PBEsol run on HfNbTi2C4 [Cm] finished: E_form = -0.87 eV atom⁻¹
r2SCAN run on La₅Ga₂ [Ibam] finished: E_form = -0.40 eV atom⁻¹
MS1 run on V₃Ir₅ [Amm2] finished: E_form = -0.56 eV atom⁻¹
SOGGA11 run on Fe5Al8 [I-43m] (remark: doubtful: it includes the strain energy of another functional's geometry) finished: E_form = -0.29 eV atom⁻¹
MACE-MPA-0 (machine-learned potential) run on Ca₆IrAg₅ [Cmmm] finished: E_form = -0.33 eV atom⁻¹
r2SCAN run on Zr2TaSi2 [P4/mbm] finished: E_form = -0.89 eV atom⁻¹
rVV10 run on As2S5 [C2/c] finished: E_form = -0.16 eV atom⁻¹ [measured: As2S5 (phase not stated): formation enthalpy -35 kcal/mol (298 K)]
vdW-DF-cx run on Sc6As4SeS [C2] (remark: doubtful: it includes the strain energy of another functional's geometry) finished: E_form = -1.69 eV atom⁻¹